Computed values

At the HSE06 hybrid DFT level, tetragonal AlInP$_{2}$(112) [zincblende (110)] with a tetragonal InGaAs$_{2}$(112) [zincblende (110)] overlayer (remark: not checked against measurements) shows an E$_{v}$(film) - E$_{v}$(substrate) of 0.73 eV and an E$_{c}$(film) - E$_{c}$(substrate) of -0.87 eV.

According to r2SCAN with HSE06 band edges, Lu on BP(110) (remark: this method failed a lab check: a barrier's change between two contacts on one III–V crystal; this method failed a lab check: a barrier's change between two nitrides or other such compounds on Si or Ge) has an E$_{c}$ − E$_{F}$ at the interface of 1.25 eV and an E$_{F}$ − E$_{v}$ at the interface of 0.70 eV.

At the r2SCAN+rVV10 level, CaF2-type nickel disilicide (110) on an orthorhombic silicon disulfide (010) substrate shows a shortest interfacial contact distance of 2.95 angstrom and a potential step due to the interface dipole of 0.31 eV.

According to r2SCAN+rVV10, B1 lanthanum bismuthide (100) on a rhombohedral aluminum fluoride (10-14) substrate (remark: this method failed a lab check: work of separation) has an ideal work of separation of 0.72 J/m^2.